N12 gives the neutral point defect As<sub>i</sub> in Co<sub>3</sub>AsO<sub>8</sub> (R-3m) (supercell of 48 atoms) a density of states within about 0.4 eV of the Fermi energy of 0.612 states/eV per atom, a spin polarization ratio near the Fermi energy of -34.40 %, a total spin magnetic moment of the cell of 6.979 μB and a largest single-site spin moment (m<sub>max</sub>) of 2.419 μB.

PBEsol gives the point defect Au<sub>Ag</sub> (next to 8 Ag and 4 Zn) in ZnAg<sub>4</sub> (C2/m) (substituted fraction x = 1/28) a density of states within about 0.4 eV of the Fermi energy of 0.258 states/eV per atom.

HSE06 predicts that Cu<sub>5</sub>YLa<sub>4</sub> (P4/mmm) has a density of states within about 0.4 eV of the Fermi energy of 0.733 states/eV per atom.

r2SCAN gives a neutral C vacancy (next to 3 Al and 3 Nb) in Al4Nb3C6 (R-3m) (52-atom cell) a density of states within about 0.4 eV of the Fermi energy of 0.248 states/eV per atom.

HSE06 gives the neutral point defect P<sub>Pd</sub> in Cu<sub>5</sub>PdBaP<sub>2</sub> (P4/mmm) (supercell of 36 atoms) a density of states within about 0.4 eV of the Fermi energy of 0.238 states/eV per atom.

HSE06 predicts that the neutral point defect Vac<sub>Hf</sub> (next to 10 Hf and 3 Te) in Hf<sub>3</sub>Te (P1) (supercell of 32 atoms) has a density of states within about 0.4 eV of the Fermi energy of 0.534 states/eV per atom.

LDA predicts that Mn substituting for Cu (next to 8 Al and 4 Cu) in AgCu2Al4 (I4mm) (1 in 10) has a density of states within about 0.4 eV of the Fermi energy of 0.402 states/eV per atom and a spin polarization ratio near the Fermi energy of -8.07 %.

BEEF-vdW gives the neutral point defect Ga<sub>Ta</sub> (3-fold site) in GaTa<sub>5</sub>B<sub>2</sub> (Fmmm) (supercell of 32 atoms) a density of states within about 0.4 eV of the Fermi energy of 0.488 states/eV per atom.